L21 AgAuZn₂ by RPBE (remark: not checked against measurements) => ρ₀ × λ, isotropic constant electron mean free path 8.85 ×10⁻¹⁶ Ω m²
Ta segregant at the Σ11 (113)[11̄0] STGB in fcc Ir, areal solute density 1/0.86 nm⁻² by r2SCAN (remark: not checked against measurements) => segregation energy to the free surface, referenced to a substitutional solute in bulk Ir, most favourable site on either fracture surface (negative favours segregation) -0.03 eV
amorphous SiO2 with 4.1 OH per nm², reaction O-H* + Hf(NEtMe)4 → O-Hf(NEtMe)3* + HNEtMe (Hf(NEtMe)4 = tetrakis(ethylmethylamido)hafnium) at a full inhibitor layer of trimethoxy(propyl)silane (bound by Si(nPr)(OMe)3 + H* → SiC5H13O2* + CH4O; 2.8 per nm²), less one molecule per cell,, 1.45 nm² cell by r2SCAN+rVV10 (remark: not checked against measurements; crowded by its periodic images; from a constrained structure, not a true saddle; one patch of a glass that a learned potential made; the slab has a lower form) => surface reaction barrier starting from the adsorbed state 0.19 eV
gas-phase reaction SiH4 + H2O → SiH3(OH) + H2 by transition-state theory on ωB97M-V//PBE0-D3(BJ) (remark: not checked against measurements; the barrier from the reactants' complex may be much higher) => log10(k′/s⁻¹), with k′ the pseudo-first-order rate constant at 100 Pa co-reactant and 200 °C -13.2, log10(k′/s⁻¹), with k′ the pseudo-first-order rate constant at 100 Pa co-reactant and 300 °C -10.2, log10(k′/s⁻¹), with k′ the pseudo-first-order rate constant at 100 Pa co-reactant and 400 °C -8.0
the gas-phase dissociative electron attachment e⁻ + BBr3(OMe2) → BBr2(OMe2) + Br⁻ by r2SCAN-D4//ωB97X-D3(BJ) (remark: not checked against measurements) => minimum energy thermochemically required for the reaction at 0 K 0.57 eV
bare Mo(110), full inhibitor layer of methoxytrimethylsilane (bound by SiMe3(OMe) → SiC4H11O* + ½ H2), 1.54 nm² cell, 2.6 molecules per nm² by r2SCAN+rVV10 => mean d(C-Mo) of the bonds to the surface 2.38 angstrom, mean d(O-Mo) of the bonds to the surface 2.22 angstrom, mean Bader charge of the largest adsorbed fragment of a molecule -0.63 e, change in surface dipole moment per simulation cell from the uninhibited surface (positive when its positive end faces outward) 1.72 e Å
(0001)-oriented β-Si₃N₄ with surface concentrations of 6.0 × 10¹⁴ NH₂/cm² and 6.0 × 10¹⁴ NH/cm², Sn atom (in C6H18N3Sn; bonded to 3 N, and to N of the surface) of the adsorbed product of the step N-H* + Sn(NMe2)4 → N-Sn(NMe2)3* + HNMe2, areal coverage of 0.67 per square nanometer by r2SCAN on r2SCAN+rVV10 geometries (remark: the product may have lower forms) => Bader charge on Sn in the ground state 2.10 e, atoms-in-molecules (AIM) charge on Sn with the core vacancy present and its charge counted 2.32 e, Bader electrons gained by the adsorbate upon core-hole creation (overestimates the charge transfer) 0.26
H:InP(001)-2×2, reaction Zn(C2H5)2(g) + H* → ZnC2H5* + C2H6(g) (exchange with a surface group; the molecule's C atom bonds to the surface group's H atom, and the rest of the molecule stays on the surface) at a surface P atom, one H atom per surface dimer, 1.39 nm² supercell by RPBE//r2SCAN+rVV10 (remark: not checked against measurements) => E_ads before reaction (negative = bound) 0.31 eV, reaction energy from separated reactants to separated products -1.06 eV, energy change from separated reactants to products still adsorbed on the surface -0.85 eV, product desorption energy -0.21 eV
F_i defect in amorphous In-Zn oxide, cation ratio In:Zn = 1:1, site of a three-coordinate fluoride anion at charge -1, F bound to two In atoms at 2.10 and 2.45 Å and one Zn at 2.44 Å, Fermi energy at the conduction band edge, with respect to ½F₂ by HISS (remark: a learned potential made the glass; not checked against measurements; one site in one model) => energy required to form the defect in charge state -1 -3.68 eV
non-crystalline HfO₂ with 6.7 surface OH groups per square nanometer, reaction O-H* + AlMe2(OiPr) → O-AlMe2* + iPrOH (AlMe2(OiPr) = isopropoxodimethylaluminium), 1.19 nm² surface unit cell by r2SCAN+rVV10 (remark: not checked against measurements; one patch of a glass that a learned potential made) => reaction energy from the separated reactants to the adsorbed products -2.29 eV, reaction energy from the separated reactants to the separated products -1.69 eV, by-product desorption energy 0.60 eV
polar orthorhombic (Pca21) ZrO2 with Pr on 6.25% of the cation sites and compensating vacancies on 1.56% of the O sites, stress-free, one quasi-random Zr30Pr2O63 cell by r2SCAN+rVV10 (remark: not checked against measurements) => Hill bulk modulus, BH 197 GPa, VRH shear modulus 98 GPa
dissociation of star-shaped C4* into CCC* and C* on Al-terminated RuAl(100), star-C4: three bare carbon atoms around a fourth by r2SCAN+rVV10//rev-vdW-DF2 (remark: the same calculation in rev-vdW-DF2 missed its lab check) => transition-state energy relative to the adsorbed reactant 0.37 eV
rutile-phase TiO₂ doped substitutionally with 1 Al in place of Ti and interstitially with 1 H per 8 formula units, most stable structure found, P1 symmetry, (110) film epitaxially constrained to IrO₂, axes referred to ideal rutile with a ≤ b by PBEsol (remark: not checked against measurements; undoped rutile TiO2 comes out much too soft; includes local shifts around the defects) => mean Ti polar displacement ⟨ua⟩ 0.011 angstrom, b component of the average Ti polar displacement 0.026 angstrom, mean Ti polar displacement ⟨uc⟩ 0.205 angstrom
gas-phase reaction TaCl4(StBu) → TaCl4(SH) + Me2C=CH2 by ωB97M-V//PBE0-D3(BJ) (remark: not checked against measurements) => ΔrH(298 K) 68.1 kJ mol⁻¹, Gibbs free energy of reaction at 298 K and 1 bar 13 kJ mol⁻¹, Gibbs free energy of reaction at 500 K and 1 bar -27 kJ mol⁻¹, Gibbs free energy of reaction at 700 K and 1 bar -65 kJ mol⁻¹
the aqueous cleavage of the Ga-As bond of Ga(OH)2(H2O)-AsH2 (a cluster model of GaAs) by water, 6 further explicit waters, in pure water, hydrolysis by PBE0-D3(BJ)/SMD//B3LYP-D4 (remark: this method missed its lab check; the metal has fewer neighbors than in many solids, so may react far more easily than its film; the metal may hold too few waters; ωB97M-V's barriers on metals are below measured ones) => effective activation Gibbs energy at 25 °C (maximum rise above the lowest preceding minimum, reactants included) 69.6 kJ mol⁻¹, log₁₀(k_TST/s⁻¹) per bond (pure H₂O, 25 °C) 0.6
polar orthorhombic (Pca21) HfO2 with Y on 6.25% of the cation sites and compensating vacancies on 1.56% of the O sites, (001) film at -1% biaxial strain, one quasi-random Hf30Y2O63 cell, single domain, axis 1 the long one and 3 along the polarization as counted from fluorite by LDA (remark: not checked against measurements) => elastic constant C11 436 GPa, elastic constant C22 405 GPa, elastic constant C33 410 GPa, elastic constant C23 146 GPa, elastic constant C13 147 GPa, elastic constant C12 190 GPa
2×1-reconstructed (100) face of germanium with one hydrogen atom chemisorbed on every dimer atom, band of the antisymmetric deformation of CH3 bonded to N (the lower in wavenumber of 2 such; 3 modes per cell) at the reacting site after the step Ge-H* + Hf(NEtMe)4 → Ge-Hf(NEtMe)3* + HNEtMe, 1.3 nm² supercell by PBEsol (remark: the product may have lower forms) => intensity-weighted mean harmonic frequency 1345 cm-1
4H-silicon carbide (No. 186), Hᵢ-Oᵢ, 4H polytype, charge 0, spin 1/2, about C1 symmetry, nucleus: C with 4 Si at 1.89 Å, 3.62 Å from the atom with the most spin by r2SCAN on HSE06 geometries (remark: this charge is never the stable one) => atomic spin population (Voronoi partitioning) 0.005 electrons
gaseous SbHMe, name: hydrido(methyl)antimony by PBE0-D3(BJ)//ωB97X-D3(BJ) (remark: not checked against measurements) => vertical ionization energy 8.09 eV, ionization energy (adiabatic) 8.06 eV, electron affinity at the fixed neutral geometry 0.96 eV, adiabatic EA 1.02 eV, anion vertical electron detachment energy (VEDE) 1.01 eV
gas-phase ligand exchange Ir(MeCp)(cod) + Al(CH3)3 → Ir(CH3)(cod) + Al(MeCp)(CH3)2, cod: 1,5-cyclooctadiene by PW6B95-D3(BJ)//ωB97X-D3(BJ) (remark: not checked against measurements; the saddle lies below the separated products; part of the path wasn't followed, so the barrier may be higher) => ΔH‡(298 K) relative to separated reactants on the singlet surface 32.7 kJ mol⁻¹
one adsorbed Ta atom on an Ru(0001) substrate, adsorption only, no surface reaction by PBEsol (remark: the same calculation in r2SCAN+rVV10 missed its lab check) => adsorption energy relative to the isolated gas-phase atom (positive = exothermic) 8.62 eV
dissociation of cyclo[C(CH₂CH₃)(SiCl₃)CHCHCHCH]* into cyclo[C(CH₂CH₃)(SiCl₂)CHCHCHCH]* and Cl* on the Si-terminated IrSi(011) surface (axes b < a < c) by harmonic transition-state theory on optB88-vdW//rev-vdW-DF2 (remark: the same calculation in rev-vdW-DF2 missed its lab check on barriers) => log₁₀ of the forward rate constant kf (s⁻¹) at 200 °C -10.0, log₁₀ of the forward rate constant kf (s⁻¹) at 300 °C -6.0, log₁₀ of the forward rate constant kf (s⁻¹) at 400 °C -3.1, log10 kb (s⁻¹ per site, unit coverages) at 300 °C -20.0, log10 of the reactive sticking coefficient at 300 °C -10.3
gaseous TeH(iPr), name: hydrido(isopropyl)tellurium by binary-encounter-Bethe (BEB) theory on Hartree-Fock orbitals with an ωB97M-V threshold (remark: not checked against measurements) => electron-impact total ionization cross section (TICS) at 70 eV 13.7 Å², electron-impact total ionization cross section (TICS) at 100 eV 12.9 Å², electron-impact total ionization cross section (TICS) at 200 eV 9.78 Å², electron-impact total ionization cross section (TICS) at 500 eV 5.54 Å², electron-impact total ionization cross section (TICS) at 1000 eV 3.31 Å²
pristine p(2×2)-reconstructed Si(100) with buckled dimers, S atom (in FS; bonded to F, and to Si of the surface) of reacted SF4 (split into FS (on Si) and 3 × F (on Si)), areal coverage of 0.85 per square nanometer by PBEsol ΔSCF on r2SCAN+rVV10 geometries (remark: not checked against measurements; other products may be lower; less sure, as electrons probably drifted into a level that the hole pulls down) => S 2p3/2 core-level shift with respect to S bound to 4 F atoms in gaseous SF₄ -9.03 eV
interstitial O in amorphous In-Ga-Zn oxide (In:Ga:Zn = 5:1:6), at a site where it rests at charge 0 as a peroxide ion, with O bonded to Ga at 1.88 Å, Zn at 1.98 Å, and O bonded to Zn at 1.98 Å, Zn at 2.01 Å by HISS (remark: a learned potential made the glass; not checked against measurements, and a related check on crystals missed; a single hole may be bound too weakly; one site in one model; includes a lasting rearrangement of the glass) => charge-state transition level (0/-) under the CBM 0.45 eV, charge-state transition level (-/2-) under the CBM 1.65 eV, charge-state transition level (0/-) referenced to the VBM 2.49 eV, charge-state transition level (-/2-) referenced to the VBM 1.30 eV
bare Cu(111), H2O adsorbed on a full inhibitor layer of iodoethane (bound by EtI → C2H5* + I*; 2.7 per nm²), 1.48 nm² cell, gas at 10 Pa by transition-state theory on optB88-vdW//r2SCAN+rVV10 (remark: r2SCAN+rVV10 missed its lab check on layers' densities and losses) => log10 of the equilibrium fractional coverage by the intact molecule at 250 °C, ignoring reactions -11.6
TaN(001)/a-Al₂O₃/TaN(001) MIM structure with 4.8 added oxygen atoms per nm², model's 2 Ta atoms bonded to six N and two Ta in the electrode in a stack by PBEsol on r2SCAN geometries (remark: atoms' shifts narrowly missed their lab check; one small model of the interface; the stack has a lower, rebuilt form) => mean initial-state Ta 4f binding energy shift relative to the electrode-interior average -0.36 eV, minimum initial-state contribution to the Ta 4f binding-energy shift, measured from the mean line inside the electrode -0.36 eV, Ta 4f ΔBE (initial state, max) vs. the electrode-interior average -0.35 eV
gaseous IrH, name: iridium monohydride by ωB97X-D3(BJ) => interatomic distance d(Ir-H) 1.555 angstrom
gaseous Ru(Me-amd)⁻, quintet, anion of: (N,N'-dimethylacetamidinato)ruthenium by ωB97X-D3(BJ) => minimum center–ligand bond length r(Ru–N) 2.267 angstrom, max. central atom-ligand distance d(Ru-N) 2.272 angstrom, N–Ru–N valence angle 59 °
polar orthorhombic (Pca21) ZrO2 with Ce on 18.8% of the cation sites, stress-free, one quasi-random Zr26Ce6O64 cell by HSE06 => direction-averaged clamped-strain static permittivity 30.2, ε11^S (static, a = long axis) 23.4, clamped static relative permittivity along b 30.2, εc at fixed strain (static, polar axis) 37.0
B/P co-doped amorphous silica (3 B and 2 P per 14 Si, Si₂₈B₆P₄O₇₅ supercell), one CO2 molecule, at the bottleneck of one simulation cell, in a ring of 4 Si, 1 B, 2 P and 7 O atoms, centered 1.7 Å from the nearest atom of the unperturbed glass, shortest contact C–O 2.40 Å by transition-state theory on r2SCAN+rVV10 (remark: not checked against measurements; the glass is a bond-switching model; may hold only below about 10^4 Pa; uncertain by an order of magnitude or more; a real film may be far more permeable) => common logarithm of that cell's permeation coefficient in mol/(m s Pa) for a dilute gas at 25 °C -39.7
zinc-blende Ge₀.₅Si₀.₅, point defect Cr_Ge, chemically ordered model, uncharged defect, 2 unpaired e⁻ by r2SCAN => onsite force constant Φii of the chromium atom along any direction 10.9 eV/Å²